Computed values

HSE06 run on tetragonal GaCd2LiS4 (space group No. 82), (001) biaxial strain, ε = +1.5% finished: calculated smallest valence-to-conduction band gap at the same k-point = 2.929 eV, reciprocal of the direction-averaged inverse hole effective mass = 0.639 m0, E_strained − E_unstrained = 1.909 meV/atom, average in-plane stress (tensile positive) = 0.918 GPa
WC run on B2 RhFe (space group Pm-3m) finished: D(E) averaged from about 0.2 eV below to about 0.2 eV above EF = 1.081 states/eV per atom, average band velocity magnitude at EF = 2.968 10⁵ m/s, spin polarization ratio near the Fermi energy = -79.28 %, largest single-site spin moment (m_max) = 3.188 μB; vs experiment: ordered moment = 3.2 μB (CsCl type, for Fe, ferromagnetic phase, above transition, neutron diffraction)